Within PBEsol, the (0001) surface of Mn2PtNi9 [P-3m1] (6.1 Å film) is found to have a DOS within ~0.2 eV of EF of 1.325 states/eV per atom, a spin polarization around the Fermi energy of -57.56 % and a maximum site-projected spin moment of 3.669 Bohr magnetons.
The (110) surface of MnPt2Al [P4/mmm] (12.1 Å film) was studied in r2SCAN (remark: not the ground state), where its calculated bandgap equals 0.0 eV.
the (001) MoTa surface [No. 47] (11.4 Å thin film) was studied in BEEF-vdW (remark: doubtful: it includes the strain energy of another functional's geometry), where its surface energy σ equals 2.7 J/m².
The (100) surface of Mg2HgZnS4 [I-42m] (14.2 Å film) was studied in HISS+SOC, where its calculated bandgap equals 3.2 eV.
Within r2SCAN, a neutral H interstitial in La2PtSi2 [C2/m] (30-atom cell) (remark: doubtful: the average over energy may be far from the value at the Fermi level itself, and can even change the other way) is found to have a DOS within ~0.4 eV of EF of 0.531 states/eV per atom.
A two-dimensional crystal of HHgI [No. 1] (layer number N = 1) was studied in rev-vdW-DF2, where its cleavage energy equals 0.1 J/m².
A zinc-on-aluminum substitution in Al3Co3Si4 [No. 229] (substituted fraction x = 1/12) was studied in r2SCAN-L, where its DOS within ~0.4 eV of EF equals 0.296 states/eV per atom.
the (10-10) GeNiZr surface [No. 186] (10.6 Å thin film) was studied in PBEsol, where its surface energy σ equals 2.4 J/m².
CuO2Sr [No. 65] was studied in rev-vdW-DF2, where its DOS within ~0.4 eV of EF equals 0.213 states/eV per atom.
The (100) surface of CuZn3Ga [Cmcm] (6.4 Å film) was studied in LDA, where its electron work function equals 4.8 eV.
Within HSE06, the (111) NiRh3 surface [No. 221] (8.6 Å thin film) is found to have a calculated bandgap of 0.0 eV.
Within PBEsol, the (001) β-Mn-type Al2CMo3 surface (6.8 Å thin film) is found to have a surface energy σ of 2.7 J/m².